DFT results

Calculations on H2 adsorbed on β-Si3N4(0001) with 6.0 OH and 6.0 NH per nm², carrying the product of O-H* + Mo(NtBu)2(NMe2)2 → O-Mo(NtBu)2(NMe2)* + HNMe2 (1.50 nm² cell) with HSE06-D3(BJ)//r2SCAN+rVV10 (remark: not checked against measurements; the precursor's own reaction is doubtful; the slab has a lower form) yield an adsorption energy of the intact molecule, negative when bound of -0.15 eV.
Calculations on the reaction Ru(tmm)(CO)3 → Ru(tmm)(CO)2* + CO* (Ru(tmm)(CO)3 = tricarbonyl(trimethylenemethane)ruthenium) at a full inhibitor layer of butanoic acid (bound by nPrCOOH → C4H7O2* + ½ H2; 6.1 per nm²) on Cu(111) (clean surface) (A = 1.48 nm² per cell) with r2SCAN+rVV10 (remark: not checked against measurements; a higher saddle may lie on the way; a surface atom is drawn up, over an unknown barrier; an unconfirmed saddle; the inhibitors move aside, over an unknown barrier) yield a transition-state energy relative to the separated reactants of 2.72 eV, an activation barrier relative to the adsorbed state of 3.12 eV and a TS energy on the inhibited surface relative to that on the uninhibited surface, each at its best site of 3.34 eV.
With transition-state theory on rev-vdW-DF2//r2SCAN+rVV10, we obtain for the reaction HfCp(NMe2)3 → C11H22HfN3* + H* (by C-H scission; HfCp(NMe2)3 = (cyclopentadienyl)tris(dimethylamido)hafnium) at a full inhibitor layer of 1-octanethiol (bound by OctSH → C8H17S* + ½ H2; 6.1 per nm²) on W(110) (clean surface) (lateral cell area 1.48 nm², under 10 Pa of gas) (remark: not checked against measurements; from a constrained structure, not a true saddle; the final products' energy is unknown; the inhibitors move aside, over an unknown barrier; with estimated vibrations) a log10 of the net turnover frequency in s⁻¹ at 150 °C, neglecting competing reactions of -167.8, a log10 of the net turnover frequency in s⁻¹ at 250 °C, neglecting competing reactions of -137.1 and a log10 of the net turnover frequency in s⁻¹ at 350 °C, neglecting competing reactions of -116.2.
With optB88-vdW//r2SCAN+rVV10, we obtain for the reaction [C6H6N]* + MoO2Cl2 → Cl* + [C6H6N]MoO2Cl* at a full inhibitor layer of aniline (bound by aniline → C6H6N* + ½ H2; 4.0 per nm²) on (0001)-oriented Ru with a (2×2) superstructure of hcp-bound O (one O per four surface Ru atoms) (A = 1.76 nm² per cell) (remark: not checked against measurements; from a constrained structure, not a true saddle) a transition-state energy relative to the separated reactants of 0.62 eV and an activation barrier relative to the adsorbed state of 1.39 eV.
With HSE06-D3(BJ)//r2SCAN+rVV10, we obtain for the reaction [C6H5N]H* + Hf(NMe2)4 → [C6H5N]Hf(NMe2)3* + HNMe2 (Hf(NMe2)4 = tetrakis(dimethylamido)hafnium) at a full inhibitor layer of aniline (bound by aniline + OH* → C6H6N* + H2O; 4.6 per nm²), less one molecule per cell, on surface-hydroxylated (-111)-oriented monoclinic HfO2 carrying 2.3 terminally bound and 2.3 bridged OH per nm² (A = 1.31 nm² per cell) (remark: not checked against measurements; from a constrained structure, not a true saddle) a transition-state energy relative to the separated reactants of 3.24 eV and an activation barrier relative to the adsorbed state of 4.05 eV.
With transition-state theory on r2SCAN+rVV10, we obtain for the reaction MoO2Cl2 → MoO2Cl* + Cl* at a full inhibitor layer of 2,2,6,6-tetramethyl-3,5-heptanedione (enol) (bound by Hthd → C11H19O2* + ½ H2; 1.7 per nm²) on clean (100)-oriented TiN surface (lateral cell area 1.78 nm², under 10 Pa of gas) (remark: not checked against measurements; from a constrained structure, not a true saddle; its electronic state is in doubt; the rate leaves out the wait in a deeper state, so may be far too fast; the top may be a constrained point on the way into the layer; with estimated vibrations) a decadic logarithm of the reverse reaction rate constant, k in s⁻¹, at 400 °C of -8.4 and a log10 of the reactive sticking probability at 400 °C of 0.0.
With r2SCAN+rVV10, we obtain for the reaction AlCl3 → AlCl* + Cl* + Cl* at a full inhibitor layer of (dimethylamino)trimethylsilane (bound by SiMe3(NMe2) → SiC5H14N* + ½ H2; 2.0 per nm²), less one molecule per cell, on Mo(110) (clean surface) (A = 1.54 nm² per cell) (remark: not checked against measurements) a ΔE_rxn (separated reactants → adsorbed products) of -3.63 eV.
With ωB97M-V//r2SCAN+rVV10, we obtain for (1,3-cyclohexadiene)(methylcyclopentadienyl)iridium adsorbed on a-SiO2 with a surface OH coverage of 4.1 per nm² (A = 1.45 nm² per cell) (remark: not checked against measurements; one patch of a glass that a learned potential made; the slab has a lower form) an adsorption energy of the intact molecule, negative when bound of -1.17 eV.
With HSE06-D3(BJ)//r2SCAN+rVV10, we obtain for the reaction C4H10O3P* + H2O → BuPO3H2 + OH* at a full inhibitor layer of butylphosphonic acid (bound by BuPO3H2 + OH* → PC4H10O3* + H2O; 3.4 per nm²) on amorphous MoO3 slab with a surface OH density of 4.1 per nm², modeling the native oxide on molybdenum (A = 1.46 nm² per cell) (remark: r2SCAN+rVV10 missed its lab check on layers' densities and losses; one patch of a glass that a learned potential made) a ΔEr for non-interacting reactants going to non-interacting products of 1.27 eV.
Calculations on the reaction C7H5O2* + H* → PhCOOH at a full inhibitor layer of benzoic acid (bound by PhCOOH + OH* → C7H5O2* + H2O; 4.5 per nm²) on a-Al2O3 with a surface OH coverage of 7.2 per nm² (A = 1.11 nm² per cell) with transition-state theory on optB88-vdW//r2SCAN+rVV10 (remark: r2SCAN+rVV10 missed its lab check on layers' densities and losses; one patch of a glass that a learned potential made; the saddle may be that of another motion; the slab has a lower form) yield a log10 of the net turnover frequency in s⁻¹ at 150 °C, neglecting competing reactions of -0.8, a log10 of the net turnover frequency in s⁻¹ at 250 °C, neglecting competing reactions of 2.0, a log10 of the net turnover frequency in s⁻¹ at 350 °C, neglecting competing reactions of 3.8 and a log10 of the net turnover frequency in s⁻¹ at 450 °C, neglecting competing reactions of 5.1.